Simulation summary

Q: What does r2SCAN ΔSCF on r2SCAN+rVV10 geometries give for an I atom (in HfI4; bonded to Hf; one of 3 alike) of reacted HfI4 (inserted into a surface Si-O bond) on dehydrated a-SiO2 (strained, exposed Si sites, 1.4 free OH nm⁻²) (adsorbate coverage of 0.69 per nm²) (remark: its lab check passed, but had no case like this; one small patch, and a learned potential made the glass; the surface is metastable, as it has a lower form; other products may be lower)?
A: The I 3d5/2 BE (vs. E_vac of the adsorbate-free surface, one-point calibration to experiment) is 625.30 eV.

Task: estimate the r2SCAN ΔSCF on r2SCAN+rVV10 geometries result for an I atom (bonded to Al of the surface; one of 2 alike) of reacted SiH2I2 (split into SiH (on O), H (on Al) and 2 × I (on Al)) on clean α-Al2O3(0001) slab (adsorbate coverage of 0.73 per nm²) (remark: its lab check passed, but had no case like this; other products may be lower).
Answer: I 3d5/2 BE (vs. E_vac of the adsorbate-free surface, one-point calibration to experiment) 623.64 eV

Task: estimate the r2SCAN ΔSCF on r2SCAN+rVV10 geometries result for an I atom (bonded to H, and to 2 Ru of the surface) of intact adsorbed HI on bare RuAl(110) (coverage 1.00 per nm²) (remark: its lab check passed, but had no case like this; at best metastable, as a reacted form is lower).
Answer: I 3d5/2 core-level binding energy (CLBE, Fermi-level reference, aligned to one measured peak) 621.03 eV

Task: estimate the RPBE ΔSCF on r2SCAN+rVV10 geometries result for an I atom (bonded to C, and to 2 Cu of the surface) of intact adsorbed EtI on pristine Cu(111) (adsorbate coverage of 1.14 per nm²) (remark: its lab check passed, but had no case like this).
Answer: I 3d5/2 core-level binding energy (CLBE, Fermi-level reference, aligned to one measured peak) 620.45 eV

Task: estimate the PBEsol ΔSCF on r2SCAN+rVV10 geometries result for an I atom (bonded to Si) of intact adsorbed SiH2I2 on bare Si(100), with buckled dimers (p(2×2)) (coverage 0.85 per nm²) (remark: its lab check passed, but had no case like this; at best metastable, as a reacted form is lower).
Answer: I 3d5/2 BE (vs. E_vac of the adsorbate-free surface, one-point calibration to experiment) 625.49 eV

Task: estimate the RPBE ΔSCF on r2SCAN+rVV10 geometries result for an I atom (bonded to 3 Ru of the surface) of reacted SiH2I2 (split into HISi (on O and Ru), H (on Ru) and I (on Ru)) on (2×2)-O_hcp/Ru(0001) at θ_O = 0.25 (adsorbate coverage of 0.99 per nm²) (remark: its lab check passed, but had no case like this; other products may be lower).
Answer: I 3d5/2 core-level binding energy (CLBE, Fermi-level reference, aligned to one measured peak) 619.76 eV

Task: estimate the RPBE ΔSCF on r2SCAN+rVV10 geometries result for an I atom (bonded to 3 Ir of the surface) of reacted HfI4 (split into HfI3 (on Ir and O) and I (on Ir)) on Ir(111), with a quarter layer of O in fcc hollows (2×2) (coverage 0.98 per nm²) (remark: its lab check passed, but had no case like this; other products may be lower).
Answer: I 3d5/2 core-level binding energy (CLBE, Fermi-level reference, aligned to one measured peak) 619.82 eV